DFT results

Within r2SCAN+rVV10 with HSE06 band edges, a film of rhombohedral MoS2(0001) on Bi2MoO6(100) is found to have a valence-band edge of MoS2 above that of Bi2MoO6 of 1.83 eV and a conduction-band edge of MoS2 above that of Bi2MoO6 of 0.20 eV.

Within r2SCAN+rVV10 with HSE06 band edges, a film of InGaN2(100) [wurtzite (11-20)] on MgB7(001) is found to have a valence-band edge of InGaN2 above that of MgB7 of -1.03 eV and a conduction-band edge of InGaN2 above that of MgB7 of -1.59 eV.

F-43m InAs(110) on Pm-3m CsPbF3(110) was studied in r2SCAN+rVV10 with HSE06 band edges, where its valence-band edge of InAs above that of CsPbF3 equals 1.15 eV.

P-4m2 InGaAs2(100) [zincblende (110)] on F-43m CuI(110) was studied in r2SCAN+rVV10 with HSE06 band edges (remark: not checked against measurements), where its valence-band edge of InGaAs2 above that of CuI equals 0.40 eV and its conduction-band edge of InGaAs2 above that of CuI equals -1.60 eV.

a film of ZnSnP2(110) on AlGaAs2(100) [zincblende (110)] was studied in r2SCAN+rVV10 (remark: not checked against measurements), where its valence-band edge of ZnSnP2 above that of AlGaAs2 equals -0.03 eV and its conduction-band edge of ZnSnP2 above that of AlGaAs2 equals -0.11 eV.

a film of hexagonal CuAlO2(11-20) on NaNO3(10-11) was studied in r2SCAN+rVV10 with HSE06 band edges, where its valence-band edge of CuAlO2 above that of NaNO3 equals 3.21 eV and its conduction-band edge of CuAlO2 above that of NaNO3 equals 1.58 eV.

Within HSE06, a film of ZnSnP2(110) on ZnSiAs2(110) (remark: not checked against measurements) is found to have a valence-band edge of ZnSnP2 above that of ZnSiAs2 of -0.18 eV and a conduction-band edge of ZnSnP2 above that of ZnSiAs2 of -0.15 eV.

P21/c Ca3WO6(001) on Pmc21 AlGaN2(010) [wurtzite (10-10)] was studied in r2SCAN+rVV10 with HSE06 band edges, where its valence-band edge of Ca3WO6 above that of AlGaN2 equals -1.52 eV and its conduction-band edge of Ca3WO6 above that of AlGaN2 equals -1.29 eV.